Simulation summary

DFT-HSE06 run on monoclinic HfO2, Cr_Hf, net spin 2 μB at charge 0 and 3 μB at charge -1 (remark: the host also self-traps holes; such energies were too low in their lab check) finished: vertical PL energy, valence band hole captured by the defect at q = -1 = 0.45 eV, vertical absorption energy for exciting a valence band electron to the defect at charge 0 = 2.75 eV